Simulation summary

bond cleavage in BH3* to yield BH2* and H* on Mo(110) with an acetylacetonate adlayer of 2.3 ligands nm⁻², 1.75 nm² cell, acac: acetylacetonate / rev-vdW-DF2 (remark: this method missed its lab check on clean surfaces' barriers; the layer has a lower arrangement that the search missed; the barrier may be too high, as the path starts above the reactants' lowest state) / activation energy from the adsorbed reactant 0.47 eV
dissociation of adsorbed CHC(CF3)O into adsorbed CC(CF3)O and H on Ir(100) / r2SCAN+rVV10//rev-vdW-DF2 (remark: the same calculation in rev-vdW-DF2 missed its lab check) / activation energy from the adsorbed reactant 1.03 eV
the reaction Rh(EtCp)(cod)* → Rh(cod)* + (EtCp)* on Rh(211) precovered with 7.3 CO per nm², 1.78 nm² cell, cod: 1,5-cyclooctadiene / RPBE//rev-vdW-DF2 (remark: the reactant is unbound in this method, so this means little) / activation energy from the adsorbed reactant 0.76 eV